Calculated properties

## Au$_{2}$Pd (#71)
anisotropic Eliashberg theory in r²SCAN results
superconducting temperature by anisotropic Eliashberg theory in r2SCAN: 0.0 K

## BaCd (#221)
anisotropic Eliashberg theory in r²SCAN results
superconducting temperature by anisotropic Eliashberg theory in r2SCAN: 0.3 K

## Na2PdZnH6 (Fm-3m)
anisotropic Eliashberg theory in r²SCAN results
superconducting temperature by anisotropic Eliashberg theory in r2SCAN: 7.7 K

## CuGeTi$_{6}$ (#200)
anisotropic Eliashberg theory in r²SCAN results
superconducting temperature by anisotropic Eliashberg theory in r2SCAN: 0.0 K

## BaOs$_{2}$P$_{2}$ (#139)
anisotropic Eliashberg theory in r²SCAN results
superconducting temperature by anisotropic Eliashberg theory in r2SCAN: 0.0 K

## Au$_{3}$In (#59)
anisotropic Eliashberg theory in r²SCAN results
superconducting temperature by anisotropic Eliashberg theory in r2SCAN: 1.0 K

## C$_{4}$MgTa$_{3}$ (#221)
anisotropic Eliashberg theory in r²SCAN results
superconducting temperature by anisotropic Eliashberg theory in r2SCAN: 6.9 K

## GeNb$_{12}$Sb$_{2}$Sn (#202)
anisotropic Eliashberg theory in r²SCAN results
superconducting temperature by anisotropic Eliashberg theory in r2SCAN: 18.6 K

## ThIrAl (P-62m)
anisotropic Eliashberg theory in r²SCAN results
superconducting temperature by anisotropic Eliashberg theory in r2SCAN: 0.3 K

## RuZn (P4/nmm)
anisotropic Eliashberg theory in r²SCAN results
superconducting temperature by anisotropic Eliashberg theory in r2SCAN: 0.2 K

## Nb2BeGe (P21/m)
anisotropic Eliashberg theory in r²SCAN results
superconducting temperature by anisotropic Eliashberg theory in r2SCAN: 0.0 K

## Be$_{3}$Cu (#139)
anisotropic Eliashberg theory in r²SCAN results
superconducting temperature by anisotropic Eliashberg theory in r2SCAN: 0.3 K

## CuP$_{2}$Si (#122)
anisotropic Eliashberg theory in r²SCAN results
superconducting temperature by anisotropic Eliashberg theory in r2SCAN: 3.2 K

## ScPdH3 (Cmcm)
anisotropic Eliashberg theory in r²SCAN results
superconducting temperature by anisotropic Eliashberg theory in r2SCAN: 10.2 K

## AsIrRb (#129)
anisotropic Eliashberg theory in r²SCAN results
superconducting temperature by anisotropic Eliashberg theory in r2SCAN: 0.3 K

## CuZr$_{2}$ (#140)
anisotropic Eliashberg theory in r²SCAN results
superconducting temperature by anisotropic Eliashberg theory in r2SCAN: 13.3 K
measured: CuZr2 (I4/mmm): superconducting temperature = 1 K